DFT results

Crystal	Method	Remark	Result
P63/mmc Cr2AlC(0001) on P-3m1 Sm2O2S(0001)	r²SCAN+rVV10	this method failed a lab check: work of separation	W_sep 2.12 J m⁻²
Ge (001) with a Ru2B3 overlayer	r²SCAN	-	specific interface energy γ_i 1.17 J m⁻²
CdZnTe2 (112) [P-4m2] [zincblende (110)]/ZnSnSb2 (110) [I-42d] heterostructure, fit 2	r²SCAN+rVV10 with HSE06 band edges	not checked against measurements	valence band offset (film relative to the substrate) -0.73 eV; conduction band offset (film relative to the substrate) 0.43 eV
interface of Al0.5625Ga0.4375N with AlN grown on AlN(0001)	HSE06 + spin-orbit coupling	this method failed a lab check: barrier for holes	valence band offset (first layer relative to the second layer) 0.361 eV
Co(0001) on Hf-ended SrHfO3(101) (orthorhombic perovskite structure)	r²SCAN+rVV10 with HSE06 band edges	-	φ_Bn 2.81 eV
Si (001) with a Sr5Si3 overlayer, with interfacial F	r²SCAN	-	specific interface energy γ_i -1.17 J m⁻²
a-Al0.5Si0.5O1.5N0.17 gate dielectric on GaN	r²SCAN with hybrid band edges	a learned potential made the glass; this method failed a lab check: barrier for electrons	electron barrier height 3.261 eV
CaIn2P2 (0001) [P6_3/mmc]/Al5C3N (0001) [P6_3/mmc] heterostructure	r²SCAN+rVV10 with HSE06 band edges	-	valence band offset (film relative to the substrate) 1.67 eV; conduction band offset (film relative to the substrate) 0.51 eV
interface of In0.125Al0.625Ga0.25As with GaAs grown on GaAs(110)	HSE06 + spin-orbit coupling	-	conduction band offset (second layer relative to the first layer) -0.223 eV; valence band offset (first layer relative to the second layer) -0.273 eV; calculated bandgap of the first layer 1.800 eV; calculated bandgap of the second layer 1.304 eV
C2/m Al2O3(100) on Pnma LaYO3(100)	r²SCAN+rVV10	-	W_sep 1.28 J m⁻²; d_min (film–substrate) 1.85 Å; interfacial dipole energy 0.94 eV
a-Si0.9Ti0.1O1.22N0.52 gate dielectric on 4H-SiC	dielectric-dependent PBE0	a learned potential made the glass	calculated gate dielectric bandgap 6.336 eV
3C-SiC (001) with an ErAu overlayer	r²SCAN with HSE06 band edges	this method failed its lab check; 4f levels left out	φ_Bn 0.37 eV; φ_Bp 1.85 eV